Computed values

compound; space group; system; method; remark; formation energy [eV/atom]
orthorhombic TaNiPt; Amm2; (1,1) superlattice; DFT-PBEsol; -; -0.5
CuAl2Ru2; P2/c; 2 + 2 superlattice; DFT-r2SCAN; -; -0.3
orthorhombic IrIn2Sn2; Aea2; (1,1) superlattice; DFT-PBEsol; -; -0.1
tetragonal TlRbLi2Se2; P4mm; -; MACE-MPA-0 (machine-learned potential); -; -1.0
tetragonal Nb4Cr2IrRh; P4/mmm; (2,2) superlattice; r2SCAN-L; doubtful: it includes the strain energy of another functional's geometry; -0.2
hexagonal LuCuSi; P6_3/mmc; -; DFT-PBEsol; -; -0.7
Al3Ga3N3P2As; P1; 2 + 2 superlattice; MS-PBEl; doubtful: it includes the strain energy of another functional's geometry; -0.5
Fe2CoPt2Ni; P4mm; -; DFT-r2SCAN; -; -0.2